DFT results

Within ωB97M-V/SMD//B3LYP-D4 with no outer waters, the Au(S2O3)2³⁻ ion in water solution (linear, singlet, ligand bound by 2 S; ligand, in any protonation state: thiosulfate) is found to have a ligand S–Au Wiberg bond order of 0.47.